- CsWBr6 in R-3m, +3% biaxial strain in the (0001) plane: HSE06 energy relative to the unstrained structure 1.684 meV atom⁻¹, average in-plane stress (tensile positive) 0.181 GPa
- rock-salt TaC in Fm-3m, +2.25% shear strain between [001] and [110]: PET-OMAD-S (machine-learned potential) energy relative to the unstrained structure 1.870 meV atom⁻¹, σ_shear 2.420 GPa
- Hf₂S₃Se in Pm, -0.75% (100) biaxial strain: PET-MAD-S 1.6+D3(BJ) (machine-learned potential) energy relative to the unstrained structure 1.273 meV atom⁻¹, average in-plane stress (tensile positive) -1.178 GPa
- Li2AlGaI8 in C2, +0.75% uniaxial strain along [001]: SevenNet-l3i5 (machine-learned potential) energy relative to the unstrained structure 0.035 meV atom⁻¹, uniaxial tensile stress (negative in compression) 0.033 GPa
- CuPN2 in I-42d, -1.6% biaxial strain in the (110) plane: LDA energy relative to the unstrained structure 7.054 meV atom⁻¹, average in-plane stress (tensile positive) -7.718 GPa
- wurtzite BeSe in P6₃mc, +3% (11-20) biaxial strain: mBEEF energy relative to the unstrained structure 17.07 meV atom⁻¹, average in-plane stress (tensile positive) 5.196 GPa
- In₅NP₃As in Imm2, -2% [100] uniaxial strain: SevenNet-l3i5 (machine-learned potential) energy relative to the unstrained structure 2.536 meV atom⁻¹, uniaxial tensile stress (negative in compression) -1.643 GPa
- Li₃NbS₃Te in R3m, -2% (0001) biaxial strain: PBEsol energy relative to the unstrained structure 1.102 meV atom⁻¹, average in-plane stress (tensile positive) -0.309 GPa
- SnGeBi2Te5 in R3m, +0.8% uniaxial strain along [1-100]: rVV10 energy relative to the unstrained structure 0.310 meV atom⁻¹, uniaxial tensile stress (negative in compression) 0.335 GPa
- spinel Mg₂GeO₄, +3% [001] uniaxial strain: PET-OMAD-S (machine-learned potential) energy relative to the unstrained structure 5.815 meV atom⁻¹, uniaxial tensile stress (negative in compression) 6.033 GPa
- Au₃Ag₂ in C2/m, -2.4% (001) biaxial strain: HSE06 (remark: doubtful) energy relative to the unstrained structure 9.010 meV atom⁻¹
- B2 TiCo in Pm-3m, +6.75% shear strain between [001] and [110]: PET-OMat-S (machine-learned potential) energy relative to the unstrained structure 12.47 meV atom⁻¹, σ_shear 4.413 GPa
- Zr₃S₂Se₄ in P-3m1, +1% (0001) biaxial strain: GFN1-xTB (tight binding) (remark: doubtful: it relaxed to a cell whose proportions differ from the given one's by over 8%) energy relative to the unstrained structure 1.433 meV atom⁻¹, average in-plane stress (tensile positive) 0.946 GPa
- NiAs-type NbS, +2% [1-100] uniaxial strain, lateral dimensions fixed: MACE-MPA-0 (machine-learned potential) energy relative to the unstrained structure 5.425 meV atom⁻¹, uniaxial tensile stress (negative in compression) 5.448 GPa
- LiYS₂ in I4₁/amd, -0.8% (001) biaxial strain: r2SCAN energy relative to the unstrained structure 1.443 meV atom⁻¹, average in-plane stress (tensile positive) -1.425 GPa
- Co₂Ni₃Ag in P4/mmm, -1.5% (001) biaxial strain: EAM (force field) energy relative to the unstrained structure 2.243 meV atom⁻¹, average in-plane stress (tensile positive) -2.039 GPa
- CsRb₂KS₂ in P-4m2, +3.6% [100] uniaxial strain, lateral dimensions fixed: PBEsol+D3(BJ) energy relative to the unstrained structure 4.552 meV atom⁻¹, uniaxial tensile stress (negative in compression) 1.093 GPa
- La4S2TeSeH4 in C2/m, -0.75% biaxial strain in the (010) plane: r2SCAN energy relative to the unstrained structure 1.088 meV atom⁻¹, average in-plane stress (tensile positive) -1.190 GPa
- cassiterite (SnO₂), -1.2% (100) biaxial strain: rigid-ion Morse (force field) energy relative to the unstrained structure 3.562 meV atom⁻¹, average in-plane stress (tensile positive) -4.011 GPa
- Li₂HfCl₆ in R-3, -2% [11-20] uniaxial strain: optB88-vdW energy relative to the unstrained structure 1.348 meV atom⁻¹, uniaxial tensile stress (negative in compression) -0.996 GPa
- AgSc₂AsSe₂ in I-4m2, +1% [100] uniaxial strain: vdW-DF3-opt2 energy relative to the unstrained structure 0.197 meV atom⁻¹, uniaxial tensile stress (negative in compression) 0.231 GPa
- In₂Al₅As₄Bi₃ in R3m, +1.6% [1-100] uniaxial strain: r2SCAN energy relative to the unstrained structure 1.711 meV atom⁻¹, uniaxial tensile stress (negative in compression) 1.219 GPa
- Y₂Ni₂Ga in Immm, +0.75% (001) biaxial strain: PET-OMat-S (machine-learned potential) energy relative to the unstrained structure 0.806 meV atom⁻¹, average in-plane stress (tensile positive) 0.904 GPa
- L10 AuCu, -2.4% [001] uniaxial strain, lateral dimensions fixed: revTPSS (remark: doubtful: the k-mesh, or the interpolation on it, may be too coarse) energy relative to the unstrained structure 7.897 meV atom⁻¹, uniaxial tensile stress (negative in compression) -5.042 GPa